Computed values

Task: estimate the GGA-PBEsol result for a single Ru adatom on Cu(111) with Co in a quarter of its top layer (remark: the same calculation in r2SCAN+rVV10 missed its lab check on metal adatoms; a lower site may have been missed; the added element's arrangement is assumed).
Answer: energy change on adsorbing an isolated atom on the surface (negative if bound) -5.005 eV

Task: estimate the r2SCAN+rVV10 result for one adsorbed Cu atom on the bare (100) surface of TiN (remark: this method missed its lab check on metal adatoms; the program warned about an electronic state).
Answer: energy change on adsorbing an isolated atom on the surface (negative if bound) -1.926 eV